| crystal | symmetry | case | method | remark | net magnetization [μB/atom] | measured |
|---|---|---|---|---|---|---|
| D019 Fe3Ge | - | - | DFT-PBEsol | - | 1.53 | saturation moment per atom = 1.65 μB (ε (hexagonal)) |
| AuCuFe2O4 | P-6m2 | on the lattice of AgCuFe2O4 | SCAN+rVV10 | doubtful: a control may not isolate what it is meant to, or may not be quite as described | 1.21 | - |
| Ni2CoFe | Imm2, #44 | - | MVS | - | 1.53 | - |
| SnCo3Mn2 | Cmmm, #65 | - | DFT (r2SCAN) | - | 1.54 | - |
| Cu3CoSc4 | P4/mmm, #123 | - | hybrid DFT (HSE06) | - | 0.10 | - |
| L12 AlNi3 | - | - | BEEF-vdW | - | 0.18 | saturation moment per atom = 0.0563 μB (magnetization measurement) |
| Fe3Pt4Si | I4/mmm | - | hybrid DFT (HSE06) | - | 1.37 | - |
| Ga2FeHf | Cmcm, #63 | - | hybrid DFT (HSE06) | - | 0.56 | - |
| RbPrSe2 | R-3m | - | hybrid DFT (HSE06) | - | 0.50 | - |
| Ni5Rh4Ru | P3m1, #156 | - | r2SCAN-L | - | 0.43 | - |
| CoGaGe | P4/nmm | +1.2% biaxial strain in the (001) plane | DFT (LDA) | doubtful: the smearing may have much effect on the result | 0.00 | - |
| Ni10Pd4CoFe | C2/m, #12 | +1% uniaxial strain parallel to [010] | BEEF-vdW | - | 0.73 | - |
| double perovskite ReCoSr2O6 | - | - | LAK | doubtful | 0.20 | - |
| FeTiO3 | R3c, #161 | - | DFT (LDA) | - | 0.80 | - |
| Cr5RbS8 | C2/m, #12 | ε_biax = +1.5% in the (001) plane | mTASK | - | 1.07 | - |
| NiMn7 | Im-3m, #229 | - | TASK | - | 3.01 | - |